Relaxed structures from a DFT study of interstitial Si near the interface of HfO2/SiO2 on Si(001)

They can include metastable forms and reference structures, such as a clean host or a free molecule. Learned potentials proposed many of the starting structures, and made any amorphous part.

A periodic cell (H4Hf33O130Si123, charge +2), relaxed in r2SCAN:
290
Lattice="10.8885 0 0 0 10.8885 0 1.0762 -0.3654 37.9438" pbc="T T T"
O 2.867 2.707 0.078
O 8.332 8.081 0.163
Si 4.04 3.838 0.271
Si 9.465 9.246 0.282
Si 1.605 1.719 0.401
Si 2.005 7.025 0.372
Si 4.106 9.354 0.392
Si 7.209 6.952 0.503
Si 7.517 1.785 0.574
Si 9.189 3.56 0.594
Si 0.253 8.126 1.544
Si 2.837 0.027 1.587
Si 5.679 2.766 1.644
Si 8.487 0.001 1.714
Si 3.037 5.441 1.708
Si 5.638 8.18 1.731
Si 0.116 2.749 1.836
Si 8.321 5.365 1.791
Si 4.279 1.354 2.959
Si 9.797 6.77 2.994
Si 1.546 9.513 2.988
Si 7.041 9.551 3.042
Si 1.573 4.136 3.062
Si 4.356 6.782 3.116
Si 9.8 1.276 3.181
Si 6.939 4.083 3.151
Si 5.64 0.009 4.374
Si 2.942 2.715 4.364
Si 8.364 2.685 4.43
Si 0.23 5.468 4.434
Si 8.416 8.145 4.36
Si 2.929 8.169 4.374
Si 5.659 5.448 4.524
Si 0.273 10.818 4.482
Si 1.624 1.35 5.78
Si 6.997 1.341 5.772
Si 4.268 4.059 5.789
Si 9.75 4.068 5.766
Si 1.587 6.824 5.773
Si 7.074 6.814 5.796
Si 4.302 9.521 5.754
Si 9.752 9.476 5.783
Si 8.38 -0.026 7.102
Si 0.233 2.705 7.123
Si 5.654 2.709 7.127
Si 2.93 5.45 7.124
Si 5.681 8.17 7.128
Si 2.97 -0.004 7.151
Si 8.411 5.428 7.153
Si 0.226 8.138 7.153
Si 9.738 1.333 8.466
Si 4.334 1.358 8.515
Si 1.585 4.091 8.482
Si 7.021 4.057 8.488
Si 4.316 6.787 8.482
Si 9.767 6.784 8.526
Si 1.592 9.506 8.491
Si 7.05 9.524 8.495
Si 11.082 -0.043 9.824
Si 8.369 2.677 9.841
Si 2.974 2.76 9.833
Si 5.672 5.423 9.849
Si 2.975 8.159 9.849
Si 5.718 0.005 9.857
Si 11.121 5.417 9.873
Si 8.396 8.158 9.868
Si 1.582 1.357 11.079
Si 9.713 4.047 11.181
Si 1.608 6.795 11.205
Si 7.019 6.791 11.205
Si 4.377 9.523 11.189
Si 7.053 1.329 11.283
Si 4.345 4.08 11.262
Si 9.737 9.515 11.264
Si 2.994 0.07 12.409
Si 11.077 2.626 12.446
Si 8.372 5.425 12.548
Si 2.988 5.487 12.588
Si 11.142 8.149 12.573
Si 5.717 8.166 12.606
Si 8.365 -0.061 12.698
Si 5.704 2.702 12.65
Si 1.56 4.012 13.709
Si 1.702 9.578 13.752
Si 4.312 1.298 13.943
Si 9.768 6.766 13.908
Si 9.804 1.297 13.965
Si 7.055 4.09 14.011
Si 4.287 6.902 14.004
Si 7.045 9.449 14.145
Si 2.64 2.492 15.077
Si 10.977 5.152 15.076
Si 0.595 0.15 15.177
Si 8.761 2.967 15.219
Si 5.874 5.739 15.249
Si 3.351 8.757 15.193
Si 5.149 10.381 15.229
Si 8.267 7.775 15.422
O 1.599 1.358 15.643
O 9.892 4.063 15.73
O 7.071 6.722 15.787
H 0.876 5.781 16.165
O 3.016 3.335 16.431
H 5.408 -0.096 16.642
O 8.202 2.268 16.602
O 5.071 5.339 16.625
O 11.259 10.206 16.596
O 2.609 8.657 16.698
O 9.002 7.967 16.912
Si 1.367 9.304 17.512
Si 2.666 3.339 17.992
O 6.646 3.817 18.027
O 10.141 5.776 18.045
Si 7.882 2.792 18.082
Si 5.337 4.763 18.085
Si 9.911 7.385 18.103
O 11.355 8.114 18.161
O 1.163 3.933 18.315
O 2.702 1.831 18.559
O 9.302 3.368 18.726
O 3.933 4.138 18.657
Si 10.571 4.405 18.776
O 1.962 10.174 18.765
O 7.295 1.596 18.986
O 5.804 5.899 19.169
Si 2.104 0.704 19.517
O 9.223 7.604 19.593
O 6.564 10.062 19.852
O 0.625 1.202 20.011
Si 7.442 0.511 20.145
O 9.055 0.272 20.262
O 10.695 4.704 20.422
Si 6.244 5.579 20.681
O 3.062 0.594 20.827
O 7.534 4.611 20.899
Si 10.275 1.004 20.989
Si 9.929 7.348 21.026
O 2.399 5.437 21.08
Hf 5.752 9.053 21.311
O 5.014 4.798 21.386
O 6.463 7.067 21.375
Si 0.905 6.011 21.478
O 3.921 8.172 21.453
O 6.935 1.038 21.598
O 9.917 2.399 21.821
Hf 9.229 4.33 21.856
Si 3.543 4.655 21.946
O 9.91 8.682 21.94
O 9.021 6.406 22.104
O 10.663 0.196 22.344
O 3.022 3.155 22.294
O 1.435 7.485 22.269
Si 2.79 8.285 22.546
Hf 3.221 0.984 22.723
O 7.181 9.266 22.685
O 11.331 5.084 22.833
O 4.824 10.282 22.799
O 2.17 9.811 22.856
Hf 7.457 7.272 23.276
Hf 11.117 9.298 23.323
Hf 6.67 0.592 23.495
O 1.524 1.769 23.534
O 3.542 5.185 23.535
O 4.989 1.784 23.613
O 6.799 5.322 23.794
Hf 10.376 1.616 23.89
O 8.327 1.838 23.921
O 9.128 4.367 23.935
Hf 1.903 3.804 24.126
O 3.173 7.857 24.103
O 5.701 7.623 24.241
O 11.311 7.828 24.748
Hf 4.586 9.3 24.668
O 10.555 -0.203 24.767
Hf 10.311 5.954 24.772
O 8.709 7.445 24.816
Hf 5.085 5.789 24.885
Hf 7.492 3.535 24.98
O 3.558 0.212 25.103
O 6.342 10.102 25.073
O 11.091 3.11 25.181
O 1.322 5.51 25.364
O 5.51 3.884 25.471
O 6.645 1.589 25.61
Hf 4.609 2.048 25.648
O 2.834 3.043 25.688
Hf 2.113 7.357 25.994
O 3.729 6.04 26.362
O 6.671 6.21 26.401
O 3.774 8.794 26.45
O 9.719 5.95 26.621
O 8.659 9.779 26.601
Hf 6.9 -0.209 26.938
O 1.464 0.854 26.866
O 7.898 3.734 26.889
Hf 8.286 7.586 26.859
O 1.264 9.182 26.898
Hf 10.531 10.515 26.865
O 9.916 1.549 27.02
Hf 0.924 2.769 27.136
Hf 2.982 10.512 27.148
O 4.741 0.841 27.347
O 6.585 8.781 27.604
Hf 6.581 5.008 28.013
O 1.934 6.911 28.034
O 9.985 7.9 28.054
O 2.319 3.743 28.209
O 10.419 3.963 28.185
O 7.326 1.175 28.311
O 4.986 3.677 28.267
Hf 8.906 2.562 28.443
Hf 3.373 5.483 28.411
O 8.05 6.24 28.636
Hf 9.988 5.872 28.833
O 5.185 6.395 28.853
O 10.578 10.361 28.887
Hf 11.692 8.528 29.035
O 2.654 9.806 29.047
Hf 5.614 1.972 29.19
O 0.884 1.908 29.324
O 7.332 3.536 29.439
Hf 5.75 8.335 29.419
O 5.427 10.476 29.594
O 3.742 1.552 29.834
O 11.132 6.914 30.133
Hf 2.333 2.987 30.173
O 9.284 1.93 30.31
O 2.88 5.085 30.283
O 7.346 8.183 30.406
Hf 10.886 0.508 30.636
Hf 3.698 10.431 30.611
O 9.551 4.701 30.725
O 4.415 8.521 30.916
O 11.635 9.366 30.928
O 5.838 2.546 31.202
Hf 7.931 3.266 31.464
O 1.928 0.864 31.572
O 1.047 3.697 31.635
O 3.49 3.391 32.025
Si 10.575 4.511 31.963
Si 7.69 8.394 31.976
O 7.054 4.958 32.073
O 2.39 7.222 32.237
O 9.145 7.806 32.212
Hf 11.134 7.869 32.218
O 9.86 0.161 32.306
O 7.466 9.953 32.3
Si 4.812 2.606 32.485
Hf 2.518 5.199 32.456
O 7.739 1.699 32.623
O 11.233 5.81 32.638
O 4.234 1.088 32.745
O 3.162 9.841 32.703
O 6.468 7.604 32.795
Si 8.376 0.257 32.946
O 4.697 5.948 32.926
Si 2.702 0.483 32.987
O 9.718 3.593 33.032
Hf 4.031 7.957 33.005
Si 6.349 5.944 33.115
O 5.417 3.291 33.821
O 11.155 8.747 33.961
O 1.888 0.798 34.293
O 2.426 5.198 34.393
O 7.148 5.826 34.52
O 8.224 0.058 34.553
Si 9.95 3.435 34.726
O 3.374 7.604 34.819
O 11.482 2.892 35.03
O 8.749 2.502 35.216
O 9.605 4.916 35.242
O 9.22 7.466 35.23
O 3.462 2.537 35.268
Si 1.929 1.97 35.44
Si 5.09 2.791 35.374
Si 10.714 8.135 35.394
O 6.167 1.556 35.499
Si 8.454 6.057 35.488
Si 2.401 6.431 35.454
Si 7.779 1.236 35.575
O 11.776 6.95 35.684
O 5.425 3.806 36.594
O 10.805 9.21 36.62
O 1.85 1.272 36.888
O 2.829 5.864 36.902
O 7.851 5.971 36.981
O 8.143 0.785 37.059
H 5.829 9.553 37.117
H 10.722 3.607 37.191
O 4.104 7.848 37.846

A periodic cell (H4Hf33O130Si123, charge +2), relaxed in r2SCAN:
290
Lattice="10.8885 0 0 0 10.8885 0 1.0762 -0.3654 37.9438" pbc="T T T"
O 2.841 2.739 0.093
O 8.304 8.117 0.156
Si 4.023 3.858 0.279
Si 9.448 9.272 0.267
Si 1.586 1.74 0.404
Si 1.99 7.052 0.385
Si 4.081 9.389 0.397
Si 7.192 6.976 0.486
Si 7.501 1.805 0.57
Si 9.165 3.584 0.589
Si 0.224 8.15 1.541
Si 2.81 0.056 1.597
Si 5.657 2.782 1.643
Si 8.467 0.023 1.71
Si 3.018 5.465 1.715
Si 5.614 8.2 1.72
Si 0.089 2.772 1.832
Si 8.294 5.391 1.785
Si 4.248 1.384 2.964
Si 9.762 6.8 2.991
Si 1.51 9.542 2.988
Si 7.009 9.577 3.032
Si 6.907 4.111 3.145
Si 1.54 4.165 3.058
Si 4.328 6.814 3.116
Si 9.769 1.306 3.18
Si 5.605 0.033 4.37
Si 2.905 2.744 4.363
Si 8.328 2.714 4.426
Si 0.192 5.496 4.43
Si 2.891 8.197 4.372
Si 8.377 8.173 4.356
Si 0.234 -0.042 4.482
Si 5.624 5.474 4.522
Si 1.581 1.383 5.777
Si 6.954 1.372 5.766
Si 4.224 4.09 5.787
Si 9.707 4.101 5.763
Si 7.031 6.846 5.793
Si 1.542 6.856 5.769
Si 9.705 9.509 5.779
Si 4.258 9.552 5.751
Si 2.922 0.028 7.147
Si 8.33 0.004 7.1
Si 5.607 2.738 7.123
Si 11.073 2.738 7.119
Si 2.88 5.48 7.12
Si 5.631 8.199 7.124
Si 11.062 8.17 7.148
Si 8.363 5.459 7.15
Si 4.281 1.391 8.511
Si 9.683 1.371 8.46
Si 1.528 4.128 8.48
Si 6.966 4.094 8.483
Si 4.259 6.82 8.478
Si 9.708 6.822 8.524
Si 1.534 9.542 8.484
Si 6.992 9.557 8.492
Si 11.02 -0.007 9.816
Si 8.313 2.716 9.835
Si 2.919 2.796 9.826
Si 5.61 5.455 9.847
Si 2.91 8.19 9.838
Si 5.655 0.034 9.857
Si 11.059 5.457 9.871
Si 8.328 8.188 9.868
Si 1.522 1.395 11.065
Si 9.646 4.095 11.181
Si 1.542 6.837 11.203
Si 6.944 6.825 11.211
Si 4.304 9.547 11.183
Si 6.988 1.373 11.269
Si 4.278 4.118 11.263
Si 9.665 9.553 11.253
Si 2.921 0.098 12.395
Si 11.026 2.678 12.427
Si 5.639 2.737 12.645
Si 2.917 5.529 12.59
Si 8.289 5.461 12.559
Si 5.621 8.188 12.614
Si 11.066 8.191 12.565
Si 8.287 -0.019 12.68
Si 1.492 4.062 13.716
Si 1.611 9.63 13.746
Si 4.239 1.326 13.921
Si 9.732 1.359 13.916
Si 9.683 6.821 13.902
Si 6.961 4.128 14.029
Si 4.189 6.93 14.042
Si 6.935 9.507 14.12
Si 0.511 0.241 15.142
Si 2.599 2.539 15.063
Si 10.891 5.204 15.064
Si 8.689 3 15.192
Si 3.224 8.795 15.212
Si 5.042 10.415 15.237
Si 5.779 5.769 15.3
Si 8.149 7.851 15.373
O 1.533 1.426 15.623
O 9.806 4.111 15.713
O 6.988 6.772 15.751
H 0.792 5.838 16.149
O 3.055 3.313 16.435
O 8.158 2.23 16.549
H 5.323 -0.05 16.643
O 11.141 10.341 16.581
O 5.065 5.425 16.742
O 2.418 8.691 16.698
O 8.816 8.106 16.884
Si 1.21 9.418 17.498
Si 7.856 2.765 18.031
Si 2.595 3.369 17.972
O 6.506 3.648 17.97
O 10.011 5.927 17.991
O 1.075 3.983 18.125
Si 5.29 4.696 18.144
Si 9.685 7.509 18.086
O 11.086 8.328 18.186
O 2.654 1.881 18.613
O 9.24 3.471 18.574
Si 10.504 4.513 18.643
O 3.828 4.188 18.682
O 1.867 10.217 18.774
O 7.402 1.563 19.005
O 5.888 5.654 19.331
Si 2.065 0.738 19.561
O 8.917 7.728 19.559
O 0.597 1.264 20.029
O 6.63 10.09 19.975
Si 7.521 0.554 20.227
O 10.737 4.818 20.229
O 9.121 0.219 20.336
Si 1.078 7.647 20.548
Si 6.438 5.253 20.793
O 2.948 0.517 20.908
Si 10.319 0.996 21.068
O 7.875 4.57 21.053
Si 9.18 7.954 21.127
O 10.686 8.626 21.26
Hf 6.079 8.861 21.364
O 5.379 4.206 21.484
O 6.523 6.735 21.516
O 7.149 1.152 21.681
O 3.301 5.727 21.689
Hf 9.734 4.433 21.822
O 4.216 8.216 21.751
O 10.033 2.382 21.931
O 8.04 8.723 22.018
O 9.347 6.602 22.052
O 1.708 7.686 22.118
O 2.957 3.109 22.194
Si 3.982 4.343 22.233
O 10.736 0.09 22.364
Si 3.229 7.153 22.403
O 5.348 10.317 22.616
Hf 3.23 1.026 22.787
O 11.337 4.815 23.114
Hf 0.697 9.331 23.299
O 2.549 9.908 23.326
Hf 7.647 6.633 23.365
Hf 6.622 0.856 23.569
O 1.557 1.748 23.595
O 4.962 1.981 23.61
O 6.526 5.027 23.829
O 3.884 4.616 23.873
O 8.91 4.862 23.943
Hf 10.433 1.525 24.005
O 8.437 1.981 24.031
O 3.436 7.24 24.036
O 5.943 7.649 24.023
Hf 1.876 3.79 24.145
Hf 4.514 9.237 24.234
O 11.532 7.798 24.608
Hf 10.472 5.994 24.761
O 8.812 7.455 24.792
O 10.75 10.565 24.778
O 6.287 10.147 24.912
O 3.766 0.302 25.035
Hf 7.533 3.606 25.043
Hf 5.111 5.924 25.022
O 11.047 3.058 25.231
O 1.448 5.464 25.435
O 6.625 1.671 25.572
Hf 4.588 2.192 25.749
O 2.741 2.957 25.841
O 5.622 4.008 25.925
Hf 2.204 7.28 26.069
O 3.764 8.754 26.078
O 6.765 6.26 26.315
O 3.803 6.021 26.51
O 8.65 9.78 26.517
O 9.867 5.993 26.625
Hf 6.864 -0.245 26.809
Hf 8.356 7.594 26.814
O 1.498 0.755 26.856
O 8.052 3.76 26.91
O 1.32 9.093 26.875
Hf 10.556 10.404 26.88
O 9.96 1.448 27.015
Hf 3.05 10.457 26.962
Hf 0.986 2.697 27.188
O 4.736 0.859 27.342
O 6.56 8.8 27.562
Hf 6.577 4.912 27.93
O 10.019 7.964 28.023
O 1.997 6.879 28.084
O 7.322 1.132 28.212
O 10.446 3.908 28.192
O 2.321 3.749 28.294
Hf 8.936 2.487 28.414
O 4.967 3.658 28.441
Hf 3.445 5.434 28.523
O 8.078 6.192 28.544
Hf 10.005 5.837 28.791
O 5.281 6.37 28.844
O 2.797 9.725 28.892
O 10.658 10.33 28.903
Hf 0.88 8.495 29.02
Hf 5.646 1.877 29.239
O 0.95 1.86 29.322
O 7.363 3.48 29.405
Hf 5.806 8.321 29.41
O 5.463 10.485 29.65
O 3.766 1.504 29.874
O 11.122 6.917 30.109
Hf 2.378 2.952 30.216
O 9.33 1.882 30.287
O 2.922 5.085 30.37
O 7.418 8.185 30.375
Hf 3.668 10.367 30.55
Hf 10.941 0.484 30.636
O 9.583 4.676 30.713
O 4.437 8.471 30.879
O 0.926 9.351 30.906
O 5.878 2.515 31.229
Hf 7.967 3.25 31.435
O 1.976 0.86 31.587
O 1.072 3.67 31.652
Si 10.603 4.502 31.955
Si 7.741 8.379 31.953
O 3.525 3.367 32.059
O 7.083 4.929 32.056
O 9.202 7.807 32.192
Hf 11.193 7.862 32.194
O 9.902 0.096 32.29
O 2.425 7.201 32.254
O 7.499 9.931 32.305
Si 4.857 2.592 32.515
Hf 2.548 5.175 32.493
O 7.814 1.682 32.602
O 11.268 5.804 32.622
O 3.222 9.829 32.681
O 4.289 1.09 32.826
O 6.514 7.576 32.752
Si 8.42 0.232 32.937
O 4.733 5.932 32.934
Si 2.768 0.47 32.994
O 9.742 3.597 33.029
Hf 4.074 7.942 32.993
Si 6.386 5.923 33.096
O 5.457 3.308 33.839
O 11.192 8.739 33.941
O 1.931 0.774 34.294
O 2.449 5.197 34.429
O 8.257 0.059 34.548
O 7.191 5.817 34.498
Si 9.974 3.433 34.718
O 3.417 7.604 34.814
O 11.504 2.877 35.016
O 8.768 2.507 35.21
O 9.641 4.915 35.245
O 9.252 7.465 35.214
O 3.484 2.535 35.277
Si 1.952 1.957 35.43
Si 5.111 2.794 35.381
Si 10.74 8.146 35.379
O 6.188 1.558 35.501
Si 8.487 6.056 35.474
Si 2.433 6.448 35.465
Si 7.801 1.239 35.564
O 11.812 6.978 35.696
O 5.432 3.809 36.606
O 10.801 9.227 36.605
O 1.851 1.273 36.884
O 2.846 5.881 36.917
O 7.863 5.985 36.962
O 8.156 0.793 37.054
H 5.799 9.593 37.122
H 10.705 3.623 37.187
O 4.071 7.889 37.858

A periodic cell (H4Hf33O130Si123, charge +1, net moment 1 μB), relaxed in r2SCAN:
290
Lattice="10.8885 0 0 0 10.8885 0 1.0762 -0.3654 37.9438" pbc="T T T"
O 2.864 2.697 0.102
O 8.331 8.072 0.177
Si 4.036 3.83 0.27
Si 9.466 9.236 0.268
Si 1.6 1.706 0.403
Si 2.009 7.016 0.359
Si 4.112 9.348 0.387
Si 7.21 6.938 0.496
Si 7.519 1.771 0.551
Si 9.194 3.55 0.582
Si 0.257 8.119 1.531
Si 2.841 0.018 1.585
Si 5.685 2.757 1.631
Si 8.492 -0.006 1.701
Si 3.038 5.435 1.704
Si 5.643 8.17 1.726
Si 0.115 2.741 1.837
Si 8.327 5.352 1.784
Si 4.287 1.346 2.95
Si 9.804 6.762 2.982
Si 1.551 9.502 2.98
Si 7.047 9.544 3.031
Si 1.577 4.129 3.055
Si 6.944 4.071 3.142
Si 4.359 6.774 3.11
Si 9.801 1.266 3.176
Si 8.425 8.138 4.349
Si 5.648 0.002 4.364
Si 2.95 2.708 4.354
Si 8.369 2.677 4.424
Si 0.236 5.463 4.426
Si 2.934 8.162 4.368
Si 5.667 5.44 4.514
Si 0.279 10.809 4.473
Si 4.31 9.514 5.744
Si 1.632 1.342 5.768
Si 7.004 1.332 5.765
Si 4.276 4.051 5.78
Si 9.758 4.061 5.758
Si 1.594 6.817 5.765
Si 7.083 6.807 5.784
Si 9.76 9.467 5.774
Si 2.98 -0.009 7.141
Si 8.39 -0.034 7.093
Si 0.243 2.699 7.113
Si 5.663 2.704 7.119
Si 2.939 5.443 7.115
Si 8.421 5.422 7.144
Si 0.234 8.132 7.144
Si 5.692 8.164 7.117
Si 9.75 1.327 8.454
Si 4.343 1.354 8.506
Si 1.595 4.084 8.473
Si 7.032 4.051 8.478
Si 4.327 6.781 8.47
Si 9.777 6.778 8.517
Si 1.604 9.5 8.48
Si 7.06 9.517 8.486
Si 5.729 0.002 9.846
Si 11.096 -0.047 9.811
Si 8.383 2.672 9.829
Si 2.986 2.757 9.825
Si 5.684 5.419 9.838
Si 2.988 8.154 9.837
Si 11.132 5.412 9.864
Si 8.408 8.151 9.86
Si 1.594 1.352 11.068
Si 9.727 4.041 11.172
Si 1.623 6.789 11.193
Si 7.031 6.784 11.197
Si 4.39 9.518 11.176
Si 7.067 1.327 11.271
Si 4.358 4.079 11.253
Si 9.752 9.51 11.251
Si 3.007 0.064 12.395
Si 11.095 2.623 12.437
Si 8.382 5.416 12.541
Si 5.721 2.704 12.639
Si 3.004 5.489 12.581
Si 11.159 8.144 12.559
Si 5.731 8.165 12.593
Si 8.382 -0.063 12.681
Si 1.582 4.007 13.7
Si 1.716 9.574 13.741
Si 4.329 1.294 13.922
Si 9.817 1.295 13.95
Si 9.784 6.758 13.889
Si 7.066 4.086 14.013
Si 4.301 6.909 13.997
Si 7.067 9.445 14.127
Si 2.665 2.485 15.068
Si 10.994 5.148 15.059
Si 0.605 0.146 15.161
Si 8.775 2.955 15.218
Si 5.886 5.745 15.243
Si 3.374 8.776 15.188
Si 5.178 10.387 15.209
Si 8.293 7.774 15.405
O 1.613 1.353 15.611
O 9.908 4.059 15.701
O 7.091 6.727 15.765
H 0.901 5.782 16.138
O 3.053 3.296 16.429
H 5.438 -0.084 16.618
O 8.237 2.245 16.598
O 5.069 5.366 16.61
O 11.273 10.215 16.579
O 2.653 8.719 16.696
O 9.039 7.975 16.878
Si 1.393 9.339 17.514
O 6.667 3.826 17.931
Si 2.691 3.323 17.994
O 10.186 5.791 18.003
Si 7.911 2.814 18.07
Si 5.357 4.764 18.064
Si 9.954 7.397 18.074
O 0.514 8.115 18.111
O 1.191 3.939 18.27
O 2.726 1.834 18.598
O 3.958 4.133 18.63
O 9.329 3.406 18.677
Si 10.607 4.424 18.755
O 1.945 10.209 18.773
O 7.34 1.667 19.028
O 5.827 5.876 19.154
Si 2.084 0.728 19.566
O 9.277 7.638 19.552
O 6.552 10.219 19.947
O 0.587 1.259 19.972
Si 7.449 0.647 20.258
O 9.048 0.336 20.385
O 10.723 4.711 20.387
Si 6.227 5.552 20.684
O 2.968 0.58 20.907
O 7.54 4.603 20.879
Si 10.315 1.046 21.047
Si 9.98 7.39 20.994
O 2.433 5.482 21.069
O 4.997 4.712 21.326
O 6.413 7.024 21.375
Hf 5.811 9.103 21.36
Si 0.947 6.05 21.488
O 3.982 8.206 21.538
O 6.964 1.266 21.672
Hf 9.251 4.365 21.814
O 9.955 2.426 21.905
Si 3.533 4.615 21.92
O 10.031 8.738 21.872
O 9.041 6.453 22.019
O 2.904 3.153 22.217
O 1.481 7.508 22.292
O 10.829 0.239 22.358
Si 2.862 8.222 22.635
O 7.286 9.128 22.599
Hf 3.224 1.038 22.815
O 11.35 5.116 22.822
O 4.909 10.44 22.788
O 2.308 9.748 23.077
Hf 7.47 7.238 23.248
Hf 11.18 9.303 23.328
O 3.569 5.116 23.517
Hf 6.566 1.015 23.601
O 1.583 1.783 23.7
O 6.67 5.341 23.74
O 4.765 2.009 23.794
O 9.074 4.475 23.856
Hf 10.41 1.612 23.956
O 8.441 1.822 24.127
O 3.312 7.694 24.137
Hf 1.925 3.822 24.154
O 5.795 7.734 24.316
Hf 4.611 9.409 24.615
O 11.34 7.822 24.731
O 10.597 -0.235 24.776
Hf 10.327 5.933 24.785
O 8.744 7.391 24.795
Hf 7.451 3.628 24.869
Hf 5.03 5.926 24.863
O 6.35 10.252 24.984
O 3.602 0.267 25.193
O 11.048 3.214 25.176
O 1.357 5.535 25.36
O 6.565 1.691 25.729
O 5.53 4.076 25.656
O 2.754 3.107 25.803
Hf 4.609 2.237 25.95
Hf 2.116 7.381 25.993
O 3.706 6.045 26.41
O 6.661 6.271 26.361
O 3.735 8.797 26.38
O 9.746 5.955 26.639
O 8.652 9.738 26.567
Hf 8.256 7.555 26.829
Hf 6.895 -0.212 26.879
O 1.45 0.867 26.883
O 7.915 3.708 26.875
O 1.216 9.174 26.911
Hf 10.502 10.518 26.86
O 9.925 1.56 26.992
Hf 0.92 2.79 27.131
Hf 2.967 10.501 27.116
O 4.769 0.704 27.435
O 6.536 8.799 27.599
Hf 6.494 4.867 27.812
O 5.015 3.319 28.024
O 1.888 6.941 28.054
O 9.903 7.883 28.113
O 10.403 3.954 28.209
O 7.376 1.065 28.335
O 2.308 3.761 28.262
Hf 8.858 2.558 28.387
Hf 3.273 5.544 28.434
O 7.961 6.135 28.556
Hf 9.898 5.853 28.839
O 5.145 6.296 28.823
O 10.539 10.364 28.892
Hf 11.628 8.522 29.037
O 2.642 9.75 29.027
Hf 5.635 1.789 29.231
O 0.89 1.893 29.342
O 7.245 3.469 29.413
Hf 5.731 8.246 29.391
O 5.432 10.44 29.71
O 3.72 1.495 29.87
O 11.087 6.895 30.146
Hf 2.338 2.956 30.188
O 9.267 1.946 30.294
O 2.909 5.067 30.328
O 7.316 8.106 30.402
Hf 10.852 0.521 30.623
Hf 3.649 10.366 30.598
O 9.492 4.694 30.742
O 4.378 8.434 30.884
O 11.613 9.356 30.929
O 5.79 2.532 31.221
Hf 7.879 3.247 31.413
O 1.905 0.838 31.6
O 1.015 3.694 31.611
Si 10.536 4.491 31.957
Si 7.661 8.368 31.962
O 3.44 3.352 32.077
O 7.041 4.938 32.085
O 2.356 7.194 32.246
O 9.118 7.795 32.224
Hf 11.107 7.844 32.193
O 9.832 0.153 32.302
O 7.442 9.932 32.271
Si 4.782 2.584 32.509
Hf 2.472 5.171 32.451
O 7.709 1.687 32.605
O 11.196 5.785 32.648
O 3.165 9.812 32.698
O 4.222 1.073 32.817
O 6.445 7.587 32.803
Si 8.343 0.244 32.919
O 4.683 5.919 32.939
Si 2.696 0.454 32.996
O 9.714 3.559 33.038
Hf 4.018 7.92 32.977
Si 6.333 5.923 33.118
O 5.4 3.283 33.838
O 11.149 8.717 33.953
O 1.889 0.752 34.318
O 2.405 5.176 34.401
O 8.181 0.04 34.532
O 7.138 5.812 34.527
Si 9.94 3.407 34.713
O 3.368 7.589 34.813
O 11.469 2.856 35.041
O 8.742 2.476 35.222
O 9.219 7.44 35.242
O 3.447 2.521 35.301
O 9.596 4.884 35.253
Si 1.918 1.939 35.443
Si 5.074 2.779 35.378
Si 2.399 6.418 35.443
Si 10.714 8.114 35.383
O 6.152 1.547 35.525
Si 8.449 6.031 35.482
Si 7.763 1.216 35.562
O 11.778 6.94 35.711
O 5.412 3.799 36.601
O 10.793 9.199 36.61
O 1.84 1.252 36.902
O 2.838 5.853 36.897
O 8.14 0.757 37.048
O 7.85 5.953 36.984
H 5.837 9.549 37.117
H 10.747 3.609 37.193
O 4.11 7.842 37.848
